Q: What does r2SCAN give for the (100) surface of RuPt (space group Pmn21) (6.8 Å film)?
A: The vacuum work function is 4.91 eV.

Q: What does PBEsol give for a (001)-oriented surface of cubic zirconium dodecaboride (space group Fm-3m, #225) (slab thickness = 7.4 Å)?
A: The vacuum work function is 5.40 eV.